Mn2 Ni1 Pd1 Sb2 in R3m (+2% in-plane biaxial strain, (0001)-oriented (pseudocubic {111})) was studied in rSCAN, where its density of states within about 0.4 eV of the Fermi level equals 0.304 states/eV per atom, its spin polarisation near the Fermi level equals 40.62 % and its largest spin moment on one atom equals 4.056 μB. Within PBEsol, Si substituting for Ge in Hf2Ge in I4/mcm (1 in 8) is found to have a density of states within about 0.4 eV of the Fermi level of 0.448 states/eV per atom. ordered Zr2.5Ti2.5Ge3 in Amm2 was studied in r2SCAN+SOC, where its density of states within about 0.4 eV of the Fermi level equals 0.587 states/eV per atom. The V_{Cu}⁰ defect (next to 12 Cu, 1 La and 1 Ni) in Cu11 La1 Ni1 in P-1 (26-atom simulation cell) was studied in HSE06, where its density of states within about 0.4 eV of the Fermi level equals 0.274 states/eV per atom. The Co_{Ni} defect in Ga1 La1 Ni2 in R-3m (substituted fraction x = 1/16) was studied in PBEsol, where its density of states within about 0.4 eV of the Fermi level equals 0.712 states/eV per atom. Within WC, the Al_{i}⁰ defect in Al1 C1 Sc2 Y1 in P4/mmm (30-atom simulation cell) is found to have a density of states within about 0.4 eV of the Fermi level of 0.442 states/eV per atom. The Cr_{V} defect in N2 V1 Zr1 in I41/amd (substituted fraction x = 1/8) was studied in r²SCAN (remark: not the ground state), where its density of states within about 0.4 eV of the Fermi level equals 0.445 states/eV per atom, its spin polarisation near the Fermi level equals 48.53 %, its net spin moment of the cell equals 17.91 μB and its largest spin moment on one atom equals 2.560 μB. Ru2Ni3PtAl6 in P4/mmm was studied in r²SCAN, where its density of states within about 0.4 eV of the Fermi level equals 0.361 states/eV per atom. Within r²SCAN, the Co_{Rh}⁰ defect in Co4 Nb1 Rh1 in F-43m (24-atom simulation cell) is found to have a density of states within about 0.4 eV of the Fermi level of 1.018 states/eV per atom, a spin polarisation near the Fermi level of -59.82 %, a net spin moment of the cell of 28.06 μB and a largest spin moment on one atom of 1.848 μB. Within r²SCAN, Au4 Ba1 Mg2 Zn1 in R-3m is found to have a density of states within about 0.4 eV of the Fermi level of 0.363 states/eV per atom. Within mBEEF, Sb substituting for Te (site 3 of 4) in NbMo2Se2Te4 in P3m1 (1 in 16) (remark: doubtful: the cells may differ in a second way, such as a distortion that only some of them made, so their differences needn't come from the stated change) is found to have a density of states within about 0.4 eV of the Fermi level of 0.528 states/eV per atom. Within PBEsol, the O_{i}⁰ defect in Ge1 Hf4 N2 P1 in P-6m2 (32-atom simulation cell) is found to have a density of states within about 0.4 eV of the Fermi level of 0.305 states/eV per atom. Within r2SCAN+SOC, the Li_{Zn} defect in La1 Si1 Zn1 in P-6m2 (substituted fraction x = 1/8) is found to have a density of states within about 0.4 eV of the Fermi level of 0.595 states/eV per atom. Mn1 Sb2 Zr5 in I4/mcm was studied in HSE06, where its density of states within about 0.4 eV of the Fermi level equals 0.608 states/eV per atom, its spin polarisation near the Fermi level equals 32.51 % and its largest spin moment on one atom equals 3.418 μB. Within r2SCAN+rVV10, the Ti_{V} defect in rutile VO2 in P42/mnm (substituted fraction x = 1/8) is found to have a density of states within about 0.4 eV of the Fermi level of 0.393 states/eV per atom, a spin polarisation near the Fermi level of 99.48 %, a net spin moment of the cell of 7 μB and a largest spin moment on one atom of 1.126 μB. Within LDA, the Ca_{i}⁰ defect in Ca2 Co1 Pt3 Si4 in P-4m2 (30-atom simulation cell) is found to have a density of states within about 0.4 eV of the Fermi level of 0.461 states/eV per atom and a largest spin moment on one atom of 0.002 μB. P substituting for O in Cu6ZnO8 in I4/mmm (1 in 16) was studied in PBEsol, where its density of states within about 0.4 eV of the Fermi level equals 0.409 states/eV per atom. The Zn_{Ir} defect in Ir3 Nb1 in Pm-3m (substituted fraction x = 1/24) was studied in r²SCAN, where its density of states within about 0.4 eV of the Fermi level equals 0.395 states/eV per atom. Within r2SCAN+rVV10, Ba2 Cu1 Hg1 O4 in P4/mmm is found to have a density of states within about 0.4 eV of the Fermi level of 0.103 states/eV per atom. Within PBEsol, the V_{Rb}⁰ defect in Eu1 O2 Rb1 in R-3m (28-atom simulation cell) is found to have a density of states within about 0.4 eV of the Fermi level of 0.995 states/eV per atom, a spin polarisation near the Fermi level of 100 %, a net spin moment of the cell of 41 μB and a largest spin moment on one atom of 6.041 μB. Within HSE06, Sn substituting for W (site 1 of 2) in Ta3W4N7 in P-6m2 (25% Sn) is found to have a density of states within about 0.4 eV of the Fermi level of 0.219 states/eV per atom. Ga substituting for V in ZnV2O4 in I41/amd (1 in 8) was studied in PBEsol, where its density of states within about 0.4 eV of the Fermi level equals 0.543 states/eV per atom, its spin polarisation near the Fermi level equals -1.16 %, its net spin moment of the cell equals 1.435 μB and its largest spin moment on one atom equals 1.470 μB. Within r²SCAN, the I_{Te} defect (site 1 of 2) in B1 Se3 Te4 Y8 in R-3m (substituted fraction x = 1/8) is found to have a density of states within about 0.4 eV of the Fermi level of 0.362 states/eV per atom. Within PBEsol, the Br_{O} defect in O2 Ru1 in Pa-3 (substituted fraction x = 1/16) is found to have a density of states within about 0.4 eV of the Fermi level of 0.525 states/eV per atom. The V_{Sb}⁰ defect in Pd2 Sb1 Y1 in P63/mmc (32-atom simulation cell) was studied in r²SCAN, where its density of states within about 0.4 eV of the Fermi level equals 0.537 states/eV per atom. C1 Mo2 N1 Ta2 in P-3m1 was studied in HSEsol, where its density of states within about 0.4 eV of the Fermi level equals 0.419 states/eV per atom. The Pd_{Cu}⁰ defect in Cu1 Hf4 Pd1 in Cmmm (36-atom simulation cell) was studied in r²SCAN, where its density of states within about 0.4 eV of the Fermi level equals 0.605 states/eV per atom. Within r²SCAN, the Ta_{Pd} defect in Pd2 Ti1 in I4/mmm (substituted fraction x = 1/18) is found to have a density of states within about 0.4 eV of the Fermi level of 0.668 states/eV per atom. The Ag_{Pt}⁰ defect in Ag1 Pt2 Sn4 in R-3m (28-atom simulation cell) was studied in AM05, where its density of states within about 0.4 eV of the Fermi level equals 0.364 states/eV per atom. Within r²SCAN, Ga1 Mo1 Rh6 in P4/mmm is found to have a density of states within about 0.4 eV of the Fermi level of 0.677 states/eV per atom, a shear modulus (Hill average) of 135.5 GPa, a Young's modulus (Hill average) of 347.2 GPa, an elastic constant C11 of 473.6 GPa, an elastic constant C12 of 114.2 GPa and an elastic constant C13 of 199.2 GPa. Ca substituting for Sc in AlB2-type ScB2 in P6/mmm (1 in 8) was studied in r²SCAN, where its density of states within about 0.4 eV of the Fermi level equals 0.271 states/eV per atom. Au substituting for Cu (5-fold site) in Sr2MgCu3As4 in C222 (1 in 9) was studied in r2SCAN+rVV10, where its density of states within about 0.4 eV of the Fermi level equals 0.140 states/eV per atom.